At the SOGGA11-X level, Rb₂InBiBr₆ (R3) shows a computed energy gap of 3.78 eV.

At the SOGGA level, a neutral Cd interstitial in Lu4PtCd (F-43m) (24-atom cell, from the pure elements) (remark: doubtful: it includes the strain energy of another functional's geometry) shows a formation energy of 1.08 eV.